DFT results

We ran r2SCAN shifted to the HSE06 gap on Sr3(Se2O5)(SeO3)Cl2 (space group Pnma) and found that its direct absorption onset at α = 1 μm⁻¹ is 5.10 eV, its calculated E_onset − E_g is 0.17 eV, its direct absorption onset at α = 10 μm⁻¹ is 5.80 eV, its α_dir(589 nm) is 0.00 per μm and its theoretical maximum power conversion efficiency of a 0.5 μm thick solar cell from direct absorption is 0.0 %.